Simulation summary

a shorted capacitor of wurtzite Al0.75Y0.25N (0001) between Co(0001) electrodes, 8 cation planes thick, ordered alloy with zigzag chains of the rarer cation, hcp Co strained to fit the film, abrupt single-domain model by r2SCAN+rVV10 (remark: not checked against measurements) => out-of-plane zero-field polarization of the structure in the film's middle (counted from the layered hexagonal structure) 116.0 μC/cm², electric displacement field in the film's middle 116.8 μC/cm², out-of-plane strain in the film's middle (relative to the bulk at the same in-plane lattice) 0.1 %, mean out-of-plane polar cation-anion offset in the bulk 0.57 Å
a shorted capacitor of polar (Pca21) Hf0.5Zr0.5O2 (001) between Ti-ended TiN(111) electrodes, 8 cation planes thick, ordered alloy, rock-salt TiN strained to fit the film, abrupt single-domain model, polarization counted from cubic fluorite, with Ta in place of the metal of the electrode's first plane at its top interface, polarized toward the top interface by r2SCAN+rVV10 (remark: not checked against measurements) => out-of-plane zero-field polarization of the structure in the film's middle (counted from cubic fluorite) 57.9 μC/cm², electric displacement field in the film's middle 58.9 μC/cm², out-of-plane strain in the film's middle (relative to the bulk at the same in-plane lattice) -0.2 %, mean out-of-plane polar cation-anion offset in the bulk 0.29 Å